Formula; Space group; Case; Method; Remark; Mean electron mass [m_e]
Sc6Bi2Se11S; Pm; -; r2SCAN; -; 1.22
mercury vanadium oxide (HgVO3); P-1, no. 2; 2D sheet, number of layers: 1; EV93; -; 1.67
AsBiK2Mg2; P4mm, no. 99; -; HLE17; -; 0.17
4H-cadmium bromide; -; 2D sheet, 4 layers thick; r2SCAN+D3(BJ); -; 0.30
potassium lutetium oxide (KLuO2); P6_3/mmc, no. 194; -; r2SCAN+D3(BJ)-ATM; doubtful; 0.42
GaInSeTe; P3m1, no. 156; -; r2SCAN+D3(BJ)-ATM; -; 0.17
Al4GaPSb4; Imm2, no. 44; -; PBEsol; -; 0.11
Cd2HgZn2S5; Cm; -; PBEsol; -; 0.11
BeHg3STe3; R3m, no. 160; -; MGGAC; -; 0.22
nickel dioxide; R-3m, no. 166; 2D sheet, 4 layers thick; r2SCAN+D3(BJ); -; 0.85
K2NaI3; Immm; -; r2SCAN; -; 0.33
Cs5HBr4; I4/mmm; -; r2SCAN+D3(BJ)+SOC; -; 0.53